orthorhombic VRu₂ (Immm, no. 71) by DFT-r2SCAN → lattice constant a 2.710 Å, lattice constant b 3.677 Å, lattice constant c 8.127 Å, density 10.38 g/cm³, mean distance to the nearest neighbour 2.644 Å, shortest distance from Ru to its first shell of neighbours 2.644 Å
monoclinic Mg₂Ta₂IBr₇ (Cm, no. 8), keeping the Mg₂V₂IBr₇ lattice by r2SCAN+D3(BJ) → calculated band gap 0.0 eV